LiCuS in P63/mmc
functional: PET-OMAD-S (machine-learned potential)
enthalpy of formation: -0.7 eV per atom

P4 Pt4 Zr3 in I-42m
functional: BLYP
remark: doubtful: it includes the strain energy of another functional's geometry
enthalpy of formation: -0.8 eV per atom

Al1 Mg1 Ni1 Pt1 in F-43m
functional: GGA-PBEsol
enthalpy of formation: -0.7 eV per atom

C3 Nb2 Ta1 Ti1 in R3m
functional: r²SCAN+SOC
remark: doubtful: it includes the strain energy of another functional's geometry
enthalpy of formation: -0.7 eV per atom

In1 Sr4 Zn1 in P4/mmm
functional: HSE
enthalpy of formation: -0.2 eV per atom

IrNi2MgB in P4/mmm
functional: GGA-PBEsol
enthalpy of formation: -0.3 eV per atom

KNa4F5 in R-3m
functional: r²SCAN
enthalpy of formation: -2.9 eV per atom

SrCaCuGa in Amm2
functional: SCAN
remark: doubtful: it includes the strain energy of another functional's geometry
enthalpy of formation: -0.3 eV per atom

Al4 As3 B2 Sb3 in P3m1
functional: optB88-vdW
remark: doubtful: it includes the strain energy of another functional's geometry
enthalpy of formation: 0.1 eV per atom

Mo3 Rh5 in Amm2
functional: rVV10
enthalpy of formation: -0.2 eV per atom

As1 Cs2 P1 Si1 in Ima2
functional: PBEsol+D3(BJ)
enthalpy of formation: -0.5 eV per atom

Al4 Ba1 S4 Se4 Sr1 in C222
functional: GGA-PBEsol
enthalpy of formation: -1.4 eV per atom

Al3 As2 Ga1 P2 in Pmm2
functional: SCAN+rVV10
enthalpy of formation: -0.6 eV per atom

TiW2RuN4 in P-3m1
functional: GGA-PBEsol
enthalpy of formation: -0.6 eV per atom

Be3Hg3S4Se2 in P3m1
functional: HSE
enthalpy of formation: -0.5 eV per atom

In1 Na1 O4 Si1 in I-4
functional: r²SCAN
enthalpy of formation: -2.3 eV per atom

Cd1 Se2 Te1 Zn2 in Cmc2_1
functional: r²SCAN
enthalpy of formation: -0.7 eV per atom

germanium ditelluride (GeTe2) in Pbcn
functional: DFT-LDA
enthalpy of formation: 0.0 eV per atom

Co1 Rh7 in Fm-3m
functional: optB86b-vdW
remark: not the ground state
enthalpy of formation: 0.0 eV per atom

Nb2 Ta3 W1 in Cmmm
functional: WC
remark: doubtful: it includes the strain energy of another functional's geometry
enthalpy of formation: 0.0 eV per atom

Nb1 Se4 Ti1 in P2/m
functional: r²SCAN
remark: doubtful: it includes the strain energy of another functional's geometry
enthalpy of formation: -1.1 eV per atom

AgIn5S8 in P-42m
functional: r²SCAN
enthalpy of formation: -0.7 eV per atom

Ge1 Si1 Ti2 W2 in P4mm
functional: r²SCAN
enthalpy of formation: -0.4 eV per atom

Sb3AlPAs3 in R3m
functional: PET-OMAD-S (machine-learned potential)
remark: doubtful: it relaxed to a cell whose proportions differ from the given one's by over 8%
enthalpy of formation: 0.1 eV per atom